| formula | symmetry | system | functional | remark | result |
|---|---|---|---|---|---|
| Cu(331) surface vacancy (fcc) | - | larger surface supercell with 180 sites in total, non-reconstructed | PBEsol | the same calculation in r2SCAN missed its lab check on pure metals' adatoms | migration barrier (along [-110]) 0.65 eV; migration barrier (across [-110]) 1.32 eV |
| cubic TiC (titanium monocarbide) | Fm3̄m | Ruᵢ migration | r²SCAN | not checked against measurements | migration barrier (in all three dimensions) 1.18 eV; solution energy at the highest saddle (against bulk Ru) 9.03 eV |
| Re2Al | I4/mmm | Al on Re's site paired with one Re vacancy | PBEsol | the same calculation in r2SCAN missed its lab check on diffusion in compounds; a lower path may exist | migration barrier (along c) 4.33 eV; activation energy of diffusion, formation plus migration (along c, stoichiometric crystal at 300 °C) 7.47 eV |
| zinc-blende InP | F-43m | Ru migration by the interstitial mechanism, path: the lowest for long-range travel, charge 0 | DD-r2SCAN | - | migration barrier 0.50 eV |
| MnP-type NiSi | Pnma | O migration by the interstitial mechanism, path: the lowest for long-range travel along one line | r²SCAN | not checked against measurements | migration barrier 0.52 eV |
| tetragonal Ti₂CN | I4₁/amd | titanium vacancy hopping, ordered alloy, self-diffusion of a constituent element | HSE06 on r2SCAN geometries | not checked against measurements; a hybrid on so coarse a k-mesh is unreliable in a metal; activation energies built on it missed their lab check | migration barrier (in all three dimensions) 4.58 eV |
| beta-Ga2O3 | C2/m | Cl migration by the interstitial mechanism, path: the lowest for long-range travel along one line, charge -1 | HSE06 | not checked against measurements | migration barrier 0.23 eV |
| α-Al2O3 | R-3c | H migration by the interstitial mechanism, path: the lowest for long-range travel, charge +1 | r²SCAN | not checked against measurements | migration barrier 0.88 eV; migration volume (positive if pressure raises the barrier) 0.5 Å³; slope of the migration barrier with tensile biaxial strain in the (001) plane 9 meV/%; slope of the migration barrier with tensile strain under uniaxial stress along [100] (minimum over orientations) -18 meV/%; slope of the migration barrier with tensile strain under uniaxial stress along [100] (maximum over orientations) 45 meV/% |
| CoSi2 | Fm-3m | Ge migration by the interstitial mechanism | r²SCAN | not checked against measurements; a lower, disordered structure isn't counted | migration barrier (in all three dimensions) 3.06 eV; solution energy at the highest saddle (against bulk Ge) 5.11 eV |
| wurtzite gallium(III) nitride | P6₃mc | Wᵢ migration, path: the lowest for long-range travel within one plane, charge +3 | HSE06 | not checked against measurements | migration barrier 1.35 eV; migration volume (positive if pressure raises the barrier) 1.6 Å³ |
| Zr4Al3 | P6/mmm | Al vacancy | r²SCAN | this method missed its lab check on diffusion in compounds; a lower path may exist | migration barrier (along c) 6.79 eV; activation energy of diffusion, formation plus migration (along c, stoichiometric crystal at 300 °C) 8.90 eV |
| Si monovacancy on the Si termination of MnP-type IrSi(011) | - | unreconstructed surface, lowest-energy termination | RPBE | the same calculation in r2SCAN missed its lab check on pure metals' adatoms; the perfect crystal would probably distort at 0 K; the crystal distorts easily, so it may depend on the cell | migration barrier (across [100]) 1.40 eV |
| α-germanium | - | Ruᵢ migration, path: the lowest for long-range travel, charge 0 | HSE06 | - | migration barrier 0.48 eV |
| cubic TiN (titanium mononitride) | Fm3̄m | Agᵢ migration | RPBE on r2SCAN geometries | not checked against measurements | migration barrier (in all three dimensions) 0.57 eV; solution energy at the highest saddle (against bulk Ag) 12.54 eV |
| diffusion of the interstitial N in bulk CsCl-type RuAl | - | - | PBEsol | not checked against measurements | migration barrier 1.80 eV |
| Al adatom on Al/Y-terminated D019 Al3Y(10-10) | - | unreconstructed surface, lowest-energy termination | RPBE | the same calculation in r2SCAN missed its lab check on pure metals' adatoms | migration barrier (along [001]) 1.16 eV; activation energy of diffusion, formation plus migration (along [001], stoichiometric crystal at 300 °C) 1.39 eV; migration barrier (across [001]) 2.17 eV; activation energy of diffusion, formation plus migration (across [001], stoichiometric crystal at 300 °C) 2.39 eV |
| Al vacancy on Al-terminated L12 Al3Lu(110) | - | unreconstructed surface, lowest-energy termination | PBEsol | the same calculation in r2SCAN missed its lab check on pure metals' adatoms; a lower path may exist; this ideal face wouldn't be stable in equilibrium | migration barrier (across [001]) 1.28 eV; activation energy of diffusion, formation plus migration (across [001], stoichiometric crystal at 300 °C) 1.67 eV |
| hexagonal Zr (zirconium) | P6₃/mmc | silver diffusion by exchange with a vacancy, substitutional on the Zr site, paired with V_Zr | optB86b-vdW on r2SCAN geometries | not checked against measurements | migration barrier (within the (001) plane) 0.81 eV; upper bound on the migration barrier (in all three dimensions) 0.89 eV; top of the highest hop in which the guest moves (above the lowest guest-vacancy pair) 0.81 eV; solute-vacancy binding energy (positive if they attract) 0.08 eV |
| face-centered cubic rhodium metal | - | rhodium-vacancy-assisted migration of rhodium-site tin, path: the lowest for long-range travel | r²SCAN | - | migration barrier 2.04 eV |
| trigonal Ta₂C (tantalum hemicarbide) | P3̄m1 | Ruᵢ migration | optB86b-vdW on r2SCAN geometries | not checked against measurements; a lower, disordered structure isn't counted | migration barrier (within the (001) plane) 2.34 eV; migration barrier (in all three dimensions) 2.96 eV; solution energy at the highest saddle (against bulk Ru) 8.63 eV |
| diffusion of the Si vacancy along the coincidence interface of Si-terminated CoSi2(111) with β-Si3N4(0001) | - | 4:1 supercell match, relative rotation 0°, with the strain (-1.2% and -1.2%) applied to Si₃N₄ | RPBE | the same calculation in r2SCAN missed its lab check; an idealized interface | migration barrier (along [-101]) 1.23 eV; migration barrier (along [1-21]) 1.23 eV; migration barrier in the easiest direction minus the bulk's -0.41 eV; migration barrier in the easiest direction minus the bulk's, plus the segregation energy -0.80 eV |
| Si vacancy on the Si/Zr-terminated (101) surface of CuAl₂-type Zr₂Si | - | unreconstructed surface, lowest-energy termination | PBEsol | the same calculation in r2SCAN missed its lab check on pure metals' adatoms; this ideal face wouldn't be stable in equilibrium; the path runs obliquely to this direction | migration barrier (along [-1-11]) 2.11 eV; activation energy of diffusion, formation plus migration (along [-1-11], stoichiometric crystal at 300 °C) 3.32 eV; migration barrier (across [-1-11]) 2.11 eV; activation energy of diffusion, formation plus migration (across [-1-11], stoichiometric crystal at 300 °C) 3.32 eV |
| Al vacancy on Al-terminated θ-CuAl2(110) | - | outermost atoms shifted to the lowest-energy configuration found without enlarging the as-cut cell | r²SCAN | this method missed its lab check on pure metals' adatoms; the path runs obliquely to this direction | migration barrier (along [1-11]) 0.69 eV; activation energy of diffusion, formation plus migration (along [1-11], stoichiometric crystal at 300 °C) 1.18 eV; migration barrier (across [1-11]) 0.69 eV; activation energy of diffusion, formation plus migration (across [1-11], stoichiometric crystal at 300 °C) 1.18 eV |
| monoclinic zirconium dioxide | - | Mnᵢ migration, path: the lowest for long-range travel along one line, charge +3 | HSE06 | not checked against measurements | migration barrier 2.70 eV |